Cs3RbSb2F10 (space group Amm2) by DFT-r2SCAN → average distance between Cs and its 5 nearest neighbours 3.060 angstrom
FrCs3Br4Cl4 (space group Amm2) by DFT-PBEsol → average distance between Cs and its 5 nearest neighbours 3.436 angstrom
ordered Cs0.5K0.5SbS0.5TeSe0.5 (space group P1) by DFT-HSE06 → average distance between Cs and its 5 nearest neighbours 3.669 angstrom